r2SCAN+rVV10 run on Ru(0001) with a terrace Cl coverage of 6.0 nm⁻², etch step *RuO2 + *Cl → RuO2Cl(g) (the Ru is an adatom, and takes Cl from the terrace), A = 1.01 nm² per surface cell (remark: not checked against measurements; the open-shell product is less sure) finished: reaction energy (to the separated products) = 4.15 eV, desorption energy of the gaseous product = 3.71 eV, desorption energy of the gaseous product (from its lowest adsorbed form found) = 4.24 eV
optB88-vdW//rev-vdW-DF2 run on reaction Rh(MeCp)* → Rh(cyclo[C(CH2)CHCHCHCH])* + H* on Rh(111) (remark: this method puts whole depositions too far uphill) finished: reaction energy (each species adsorbed separately) = -0.08 eV
optB88-vdW//r2SCAN+rVV10 run on methylated amorphous SiO2 with 2.8 Si-CH3/nm² and 1.4 OH/nm² (model of SiOCH), reaction Ru(chd)(CO)3 → Ru(chd)(CO)2* + CO (Ru(chd)(CO)3 = tricarbonyl(1,3-cyclohexadiene)ruthenium), slab cell with a surface area of 1.45 nm² (remark: not checked against measurements; one patch of a glass that a learned potential made; the slab may have a lower form) finished: reaction energy (from the separated reactants to the adsorbed products) = 0.41 eV, reaction energy (from the separated reactants to the separated products) = 0.81 eV, desorption energy of the gaseous product = 0.40 eV
r2SCAN+rVV10//rev-vdW-DF2 run on dissociation of adsorbed MoOI3 into MoOI2* and I* on Si-terminated Mo3Si(110) (remark: this method puts whole depositions too far uphill) finished: reaction energy (each species adsorbed separately) = -0.24 eV
RPBE//rev-vdW-DF2 run on reaction MoF6* + Si* → MoF5* + SiF* on the Mo(110) surface (remark: this method puts whole depositions too far uphill; an adsorbed state has a lower form, perhaps behind a barrier) finished: reaction energy (each species adsorbed separately) = -2.06 eV
r2SCAN on r2SCAN+rVV10 geometries run on a-Zr2Al2O7, reaction Al-O + HF → Al-F + H-O of one molecule with one Al-O bond, scission of one typical 1.78 Å bond, first shell of attacked Al: 5 O, of departing O: 2 Al + 1 Zr, O-centered angles involving this bond 95° and 136° (remark: the same calculation in r2SCAN+rVV10 missed its lab check on reaction energies; a learned potential made the glass; other bonds change too; the search is unsure in glasses with a metal; the molecule falls apart with no barrier; the attacked bond doesn't fully break; includes a lasting rearrangement of the glass) finished: reaction energy (from the free gas and the empty glass, negative if favourable) = -0.25 eV
optB88-vdW//r2SCAN+rVV10 run on clean TiN(100) surface, reaction SiMe3(OMe) → SiMe3* + OMe* (SiMe3(OMe) = methoxytrimethylsilane), slab cell with a surface area of 1.16 nm² (remark: not checked against measurements; the path is probably at a poor site) finished: reaction energy (from the separated reactants to the adsorbed products) = -0.65 eV
rev-vdW-DF2 run on fragmentation of adsorbed Al(CH3)3F into Al(CH3)2F and CH3 adspecies on Al-terminated Al3Ti(110) (remark: this method puts whole depositions too far uphill) finished: reaction energy (each species adsorbed separately) = -0.40 eV
HSE06-D3(BJ)//r2SCAN+rVV10 with a ωB97M-V cluster correction run on otherwise H-covered Si(110), reaction I* + H* → HI(g) (recombinative desorption) at two bonded surface atoms (Ge-I and Ge-H), 1.25 nm² cell (remark: not checked against measurements) finished: reaction energy (to the separated products) = 2.57 eV, reaction energy (to the adsorbed products, before desorption) = 2.06 eV, desorption energy of the gaseous product = 0.51 eV
RPBE//r2SCAN+rVV10 run on clean W(110) surface, reaction MoF6 → MoF4* + F* + F*, slab cell with a surface area of 1.13 nm² (remark: not checked against measurements) finished: reaction energy (from the separated reactants to the adsorbed products, with the surface annealed) = -3.33 eV
optB88-vdW//rev-vdW-DF2 run on CH2NC* → CH2* + CN* on Si-terminated IrSi(011) (b < a < c) (remark: not checked against measurements) finished: reaction energy (each species adsorbed separately) = 0.28 eV
rev-vdW-DF2 run on the reaction CH2CNCH* + O* → CHCNCH* + OH* on Ir(111) (remark: not checked against measurements) finished: reaction energy (each species adsorbed separately) = 0.03 eV
optB88-vdW//rev-vdW-DF2 run on reaction Ni(EtCp)* → Ni* + (EtCp)* on Ni/Si-terminated NiSi(111) (remark: this method puts whole depositions too far uphill) finished: reaction energy (each species adsorbed separately) = -0.25 eV
optB88-vdW//r2SCAN+rVV10 run on amorphous HfO2 with 6.7×10¹⁴ OH/cm², reaction O-H* + HfCp(NMe2)3 → O-Hf(C5H5)(NMe2)2* + HNMe2 (HfCp(NMe2)3 = (cyclopentadienyl)tris(dimethylamido)hafnium) at a full inhibitor layer of bis(dimethylamino)dimethylsilane (bound by SiMe2(NMe2)2 + H* → SiC4H12N* + C2H7N; 1.7 per nm²), less one molecule per cell,, slab cell with a surface area of 1.19 nm² (remark: not checked against measurements; one patch of a glass that a learned potential made) finished: reaction energy (from the separated reactants to the adsorbed products) = -1.66 eV, reaction energy (from the separated reactants to the separated products) = -1.34 eV